Relaxed structures from a DFT study of the reaction Al(C2H5)3* → Al(C2H5)2* + C2H5* on Al-terminated Al3Ti(110) precovered with 5.0 C2H5 per nm²

They can include metastable forms and reference structures, such as a clean host or a free molecule. Learned potentials proposed many of the starting structures, and made any amorphous part.

A slab (Al66C14H35Ti18), relaxed in rev-vdW-DF2 with the first 48 atoms held:
133
Lattice="10.842 0 0 -2.7105 12.9145 0 0 0 27.5" pbc="T T F"
Al 1.355 2.152 6
Al 4.066 2.152 6
Al 6.776 2.152 6
Al 9.487 2.152 6
Al -1.355 6.457 6
Al 1.355 6.457 6
Al 4.066 6.457 6
Al 6.776 6.457 6
Al -1.355 10.762 6
Al 1.355 10.762 6
Al 4.066 10.762 6
Al 6.776 10.762 6
Al 0 0 7.355
Ti 2.711 0 7.355
Al 5.421 0 7.355
Ti 8.132 0 7.355
Ti 0 4.305 7.355
Al 2.71 4.305 7.355
Ti 5.421 4.305 7.355
Al 8.132 4.305 7.355
Al 0 8.61 7.355
Ti 2.711 8.61 7.355
Al 5.421 8.61 7.355
Ti 8.131 8.61 7.355
Al 1.355 2.152 8.71
Al 4.066 2.152 8.71
Al 6.776 2.152 8.71
Al 9.487 2.152 8.71
Al -1.355 6.457 8.71
Al 1.355 6.457 8.71
Al 4.066 6.457 8.71
Al 6.776 6.457 8.71
Al -1.355 10.762 8.71
Al 1.355 10.762 8.71
Al 4.066 10.762 8.71
Al 6.776 10.762 8.71
Ti 0 0 10.066
Al 2.711 0 10.066
Ti 5.421 0 10.066
Al 8.132 0 10.066
Al 0 4.305 10.066
Ti 2.71 4.305 10.066
Al 5.421 4.305 10.066
Ti 8.132 4.305 10.066
Ti 0 8.61 10.066
Al 2.711 8.61 10.066
Ti 5.421 8.61 10.066
Al 8.131 8.61 10.066
Al 6.782 6.455 11.292
Al 1.373 2.163 11.366
Al 4.077 2.154 11.402
Al 6.775 2.155 11.358
Al 1.361 6.436 11.435
Al 9.478 6.442 11.447
Al -1.376 10.771 11.373
Al 6.787 10.782 11.353
Al 9.488 2.163 11.454
Al 4.088 6.479 11.46
Al 1.329 10.73 11.465
Al 4.064 10.772 11.463
Ti 8.139 0.031 12.745
Ti 0.022 4.284 12.736
Ti 5.448 4.311 12.748
Ti 8.11 8.587 12.694
Ti 2.704 0.014 12.765
Ti 2.704 8.603 12.771
Al -0.009 0.126 12.904
Al 8.16 4.269 12.927
Al 2.744 4.392 12.913
Al -0.027 8.553 12.975
Al 5.41 8.685 12.971
Al 2.708 12.797 13.012
Al 6.763 6.467 13.862
Al 6.747 2.117 13.975
Al 1.405 2.196 14.008
Al -1.397 10.829 14.006
Al 6.828 10.853 13.988
Al 4.073 2.165 14.05
Al 1.352 6.459 14.237
Al 9.428 6.455 14.251
Al 4.114 6.587 14.291
Al 1.288 10.727 14.285
Al 4.153 10.814 14.337
Al 9.508 2.256 14.376
C 8.276 10.852 15.787
H 0.769 4.648 15.893
H 2.483 4.931 15.939
H 0.082 9.187 15.889
C 1.514 5.451 16.031
H 7.322 10.335 16.039
C 0.952 9.833 16.11
C 9.012 6.127 16.219
H 5.705 8.609 16.193
H 1.786 9.123 16.244
H -1.848 10.107 16.184
H 7.615 12.887 16.16
H 8.018 5.641 16.254
C 4.316 6.921 16.287
C 9.143 2.334 16.379
C 3.94 10.96 16.353
H 3.103 11.678 16.428
H -1.495 12.654 16.382
H 8.391 3.141 16.484
H 6.477 7.053 16.542
C -2.476 12.179 16.534
H 8.6 1.404 16.618
H 9.711 5.353 16.567
H 3.426 7.49 16.596
C 5.574 7.654 16.73
H 3.556 10.003 16.736
H 4.254 5.94 16.787
H 8.339 8.125 16.808
H 5.576 12.341 16.82
C 9.037 7.344 17.145
H 0.288 1.874 17.212
H -0.806 7.798 17.19
C 5.083 11.452 17.237
H -0.161 3.576 17.325
H -0.011 11.449 17.25
C 10.28 2.555 17.381
C 1.375 6.094 17.421
H 1.475 7.19 17.416
C 0.704 10.627 17.394
H 5.852 10.678 17.384
H 8.206 12.056 17.618
H 5.567 7.883 17.811
H 1.629 11.073 17.782
H 0.4 5.87 17.875
H 2.146 5.711 18.109
H 8.751 7.08 18.179
H 0.299 9.979 18.192
H 4.722 11.727 18.244
H 9.941 2.398 18.419
